First-principles data

stillwellite-type calcium borophosphate | AM05 | calculated E_gap 5.52 eV
Sc₃GaN₂ (space group P6₃/mmc) | r2SCAN | calculated E_gap 0.00 eV